First-principles data

Within PBEsol on HSE06 geometries, the Li–Mn complex (Li$_{\mathrm{i}}$–Mn$_{\mathrm{Ga}}$) in wurtzite gallium mononitride (charge +1, spin 2, about C1 symmetry, nucleus: Mn with 4 N at 1.91 to 2.13 Å and 1 Li at 2.35 Å, part of the defect and with the most spin) (remark: not checked against measurements) is found to have an e²Qq/h (⁵⁵Mn) of -47.2 MHz.